crystal, space group, system, functional, remark, result
interstitial H in the near-interface region of the HfO2/GaN(0001) system, -, "0.1 Å into the GaN from interface 2, the N face, (000-1), of GaN against HfO2, bonded to 1 N at charge +1, bonded to 3 Hf at charge -1", HSE06, "one site in one model; includes a wider rearrangement of the stack; the H stays a proton, with its electrons on the stack's own atoms; not converged with the cell's size; this method missed its lab check", effective correlation energy U (charge 0) -2.80 eV
gaseous SnCl(OH), -, name: chloro(hydroxo)tin, binary-encounter-Bethe (BEB) theory on G0W0 levels//ωB97X-D3(BJ), not checked against measurements, electron energy at the peak of the ionization cross section 68 eV
W2C (ditungsten carbide), "P-31m, #162", Rh-on-W substitution, optB86b-vdW on r2SCAN geometries, not checked against measurements, solution energy (against bulk Rh and bulk W) 0.68 eV
cubic diamond (carbon), -, "single vacancy neighboring an Al substitutional, charge 0, spin 1/2, about Cs symmetry, nucleus: C with 4 C at 1.53 to 1.54 Å, 2.45 Å from the atom with the most spin, mean of 4 alike", r2SCAN on HSE06 geometries, in a test radical the isotropic part was over 25% off the all-electron value, isotropic ¹³C hyperfine coupling a 9.86 MHz; axial ¹³C hyperfine coupling b (A∥ = a + 2b) 2.31 MHz
gas-phase dissociative electron attachment e⁻ + ScCp2(SiH3) → ScCp(SiH3) + Cp⁻, -, -, B2GP-PLYP-D3(BJ)//ωB97X-D3(BJ), not checked against measurements, thermochemical threshold energy at 0 K 2.89 eV
a single Hf adatom at a close-packed step of Nb(110), -, -, transition-state theory on RPBE with PBEsol's prefactor, the same calculation in r2SCAN+rVV10 missed its lab check on barriers; the slab's magnetism may be an artefact, rate per path of descending the step by a hop (25 °C) 2.5e-11 s⁻¹; rate per path of descending the step by a hop (100 °C) 9.3e-07 s⁻¹; rate per path of descending the step by a hop (250 °C) 0.15 s⁻¹; rate per path of descending the step by a hop (400 °C) 120 s⁻¹
amorphous indium zinc oxide with an atomic In:Zn ratio of 2:1, -, "O atom (of a hydroxyl; neighbours Zn at 1.98 Å (which has 4 O), In at 2.21 Å (3 O); H at 0.980 Å; 0.98 Å from the defect) at interstitial H (charge -1; as a hydroxyl; nearest metals Zn at 2.4 Å, In at 2.5 Å, Zn at 2.6 Å, In at 2.8 Å and In at 3.1 Å)", HSE06 on r2SCAN geometries, "such values missed their lab check; a learned potential made the glass; metals trap two of the electrons, and in HSE06 such forms are almost never as stable as charge +1; includes a lasting rearrangement of the glass", quadrupole coupling C_Q of ¹⁷O -5.47 MHz; field-gradient asymmetry η 0.77
defect-free single crystal of face-centered cubic Cu, -, "pulled normal to (001) at 0 K with the lateral lattice held and no shear, in its smallest cell, which allows no slip, tension positive", PBEsol, -, normal stress (at 18% strain) 23.0 GPa; normal stress (at 21% strain) 24.8 GPa; normal stress (at 24% strain) 26.3 GPa; normal stress (at 27% strain) 27.3 GPa; normal stress (at 30% strain) 27.8 GPa; normal stress (at 33% strain) 28.0 GPa
amorphous gallium zinc oxide with an atomic Ga:Zn ratio of 1:5, -, "Zn atom (bonded to 4 O; 2.57 Å from the defect) at interstitial H (charge +1; as a hydroxyl; nearest metals Zn at 2.3 Å, Zn at 2.5 Å, Zn at 2.5 Å, Zn at 2.6 Å and Zn at 2.7 Å)", r2SCAN, "not checked against measurements; a learned potential made the glass; without the cell's charged background, about 0.2 eV higher per unit of positive charge; with the core hole its sign may differ", initial-state Zn 1s binding-energy shift (relative to its element's mean in the defect-free film) 0.01 eV; initial-state Zn 1s binding-energy shift (relative to the same atom without the defect) 0.29 eV
bare (111)B face of InAs reconstructed with 2×2 periodicity, -, "reaction In(CH3)3(g) → In(CH3)2* + CH3* (dissociative adsorption) at two atoms of one trimer (bare As and bare As), 1.92 nm² cell", transition-state theory on RPBE//r2SCAN+rVV10, r2SCAN+rVV10 missed its lab check on barriers, "log10 of the rate of crossing the barrier in s⁻¹ (from the gas at 1 Torr, per free site, 400 °C) -8.9; log10 of the rate of crossing the barrier in s⁻¹ (from the gas at 1 Torr, per free site, 550 °C) -7.2; log10 of the rate of crossing the barrier in s⁻¹ (from the gas at 1 Torr, per free site, 700 °C) -6.0"
TiB2 (titanium diboride), "P6/mmm, #191", "La diffusion via vacancies, on Ti's site, paired with a vacancy of Ti", PBEsol on r2SCAN geometries, the same calculation in r2SCAN missed its lab check; may not be converged with the cell's size, activation energy of diffusion at a fixed vacancy concentration 5.59 eV
uncovered TiN(100) substrate, -, "one impact of a neutral 15 eV Ar atom, incident along the normal, on a line that passes 1.08 Å from N at the top and 1.12 Å from Ti 0.2 Å below the top, slab at 0 K, at the moment of the greatest force on the projectile", r2SCAN, "not checked against measurements; one trajectory, not a mean", potential energy (relative to the slab at rest and the projectile far away) 9.33 eV
"SiH3(ads) on TaSi2(10-12) (Si-term., 7.9 CH3/nm² preadsorbed)", -, 1.53 nm² cell, rev-vdW-DF2, this method missed its lab check on clean surfaces; the surface itself rearranges; the layer has a lower arrangement that the search missed, formation energy (against SiH4(g) and H2(g)) -0.54 eV; change in adsorption energy from the clean surface (positive if weaker) 0.34 eV
alpha-quartz germanium dioxide, -, "P-on-Ge substitution neighboring an Al-on-Ge substitution, charge 0, C1 symmetry, local vibrational mode: the 10th highest of 12, in a phonon gap", r2SCAN, -, "share of the mode's kinetic energy (on an O 1.50 Å from the defect's P) 0.17; share of the mode's kinetic energy (on an O 1.55 Å from the defect's P, the higher in share of 2 such) 0.15; share of the mode's kinetic energy (on the defect's P) 0.12; share of the mode's kinetic energy (on an O 1.55 Å from the defect's P, the lower in share of 2 such) 0.10; share of the mode's kinetic energy (on an O 1.56 Å from the defect's P) 0.08; share of the mode's kinetic energy (on a nearby Ge, the higher in share of 2 such) 0.08"
Na2Si2O5 glass, -, "reaction Na-O + H2 → Na-H + H-O of one molecule with one Na-O bond, at one 2.34 Å bond picked for a low transition state and for a low product, with the attacked Na bonded to 4 O, and the leaving O to 1 Si and 3 Na at angles of 101°, 104° and 135° to the bond", r2SCAN+rVV10, not checked against measurements; a learned potential made the glass; the search is unsure in glasses with a metal, energy of the molecule beside the bond before it reacts (relative to the free gas and the empty glass) -0.14 eV
CH3CH(CH3)NC(CH3)N adsorbed on the Al/Ni-terminated (110) surface of NiAl precovered with Al at 12.8 nm⁻², -, 0.94 nm² cell, RPBE//rev-vdW-DF2, the same calculation in rev-vdW-DF2 missed its lab check on clean surfaces; the surface itself rearranges, "formation energy (against CH4(g), NH3(g) and H2(g)) 4.61 eV; change in adsorption energy from the clean surface (positive if weaker) -1.17 eV"